Simulation summary

- Ga4PAs2Sb [R3m, #160]: vdW-DF-cx mean atomic volume 24 Å3/atom
- Mg3ZnO4 (magnesium zinc oxide) [P-43m, #215], -0.5% isotropic strain within the (001) plane: PBE mean atomic volume 12 Å3/atom